With DFT (PBEsol), we obtain for Pb3ZnSn2S6 (space group C2/m) a transverse speed of sound in a polycrystal of 1.801 km/s and an elastic Debye temperature of 208.8 K.
With DFT (PBEsol), we obtain for LaCuSb (space group P-6m2, no. 187) a transverse speed of sound in a polycrystal of 2.637 km/s and an elastic Debye temperature of 302.1 K.
With PET-OMat-S (machine-learned potential), we obtain for Pt₄Mg₃In₅ (space group P-43m, no. 215) a transverse speed of sound in a polycrystal of 1.234 km/s and an elastic Debye temperature of 148.9 K.
Calculations on Zn₆Se₅O (space group P31m, no. 157) with PET-MAD-S 1.6+D3(BJ) (machine-learned potential) yield a transverse speed of sound in a polycrystal of 2.350 km/s and an elastic Debye temperature of 287.9 K.
With MACE-MPA-0 (machine-learned potential), we obtain for Ba₆MgZnO₈ (space group R32, no. 155) a transverse speed of sound in a polycrystal of 2.386 km/s and an elastic Debye temperature of 294.5 K.
With DFT (PBEsol), we obtain for Fe₆SbSi (space group P4/mmm, no. 123) a transverse speed of sound in a polycrystal of 2.980 km/s and an elastic Debye temperature of 439.4 K.
Calculations on Mg2LaScMn4Al2 (space group C222) with PET-OMat-S (machine-learned potential) yield a transverse speed of sound in a polycrystal of 2.311 km/s and an elastic Debye temperature of 293.3 K.
With optPBE-vdW, we obtain for CsMgAgTe₂ (space group Cmme, no. 67) a transverse speed of sound in a polycrystal of 1.242 km/s and an elastic Debye temperature of 123.9 K.
With DFT (PBEsol), we obtain for Hg₂InAlCl₄ (space group Cm, no. 8) a transverse speed of sound in a polycrystal of 0.879 km/s and an elastic Debye temperature of 94.57 K.
With DFT (PBEsol), we obtain for Nb3FeRh2 (space group P4/mmm) a transverse speed of sound in a polycrystal of 2.630 km/s and an elastic Debye temperature of 359.1 K.
Calculations on Cs₄Ca₂MgZnAs₄ (space group I-42m, no. 121) with DFT (PBEsol) yield a transverse speed of sound in a polycrystal of 1.760 km/s and an elastic Debye temperature of 183.5 K.
Calculations on CoPt5 (space group P-62m) with DFT (PBEsol) yield a transverse speed of sound in a polycrystal of 1.934 km/s and an elastic Debye temperature of 266.2 K.
With DFT (PBEsol), we obtain for Zr₂SnGeO₈ (space group Cmmm, no. 65) a transverse speed of sound in a polycrystal of 4.098 km/s and an elastic Debye temperature of 598.0 K.
Calculations on Mg₄Te₃S (space group P-43m, no. 215) with vdW-DF2 yield a transverse speed of sound in a polycrystal of 2.291 km/s and an elastic Debye temperature of 237.6 K.
With MACE-MPA-0 (machine-learned potential), we obtain for FeMn2Pt2Ni4 (space group Immm) (remark: not the ground state) a transverse speed of sound in a polycrystal of 2.579 km/s and an elastic Debye temperature of 367.4 K.
With PET-OMAD-S (machine-learned potential), we obtain for K₂IBr₃ (space group C2/m, no. 12) a transverse speed of sound in a polycrystal of 0.858 km/s and an elastic Debye temperature of 84.41 K.